Task: estimate the rev-vdW-DF2 result for the SiFI2* → SiFI* + I* step on the Si-terminated PtSi(011) slab (axes b < a < c) (remark: the saddle has no imaginary mode on a rigid slab).
Answer: Si-I distance in the transition state (breaking bond) 2.83 Å, net Bader charge on the adsorbate in the transition state 0.02 e and zero-point correction to the forward barrier -0.02 eV

Task: estimate the ωB97M-V//ωB97X-D3(BJ) result for the reaction FSO3H(g) → SO2F(g) + OH(g) (parent molecule: fluorosulfonic acid) (remark: not checked against measurements).
Answer: bond dissociation energy at 0 K 3.91 eV

Q: What does r²SCAN+rVV10 give for an F atom (in C4F6, which has no bond to the surface; bonded to C; F-C 1.34 Å; one of 4 alike) of reacted octafluorocyclobutane (split into C4F6 (with no bond to the surface) and 2 × F (on Si)) on bare, unpassivated NiSi(010) (space group No. 62, Pnma setting, b shortest) (coverage 0.89 per nm²) (remark: the thin slab distorts; the surface is metastable, as it has a lower form; other products may be lower)?
A: The height above the adsorbate-free surface's top heavy atom is 4.7 Å.

Task: estimate the r2SCAN result for an In atom (bonded to 4 O; to 5 O without the defect; 2.17 Å from the defect) at an O vacancy holding one H (charge -1; as H on metal; the missing O was bonded to 4 In; nearest metals Ga at 1.6 Å, In at 2.2 Å, In at 2.3 Å, In at 2.6 Å and In at 3.7 Å) in non-crystalline In-Ga oxide of metal composition In:Ga = 3:1 (remark: such values missed their lab check, which had only other elements; a learned potential made the glass; it may ionize in a larger cell; metals trap two of the electrons, and in HSE06 such forms are almost never as stable as charge +1).
Answer: quadrupole coupling C_Q of ¹¹⁵In 327 MHz and field-gradient asymmetry η 0.24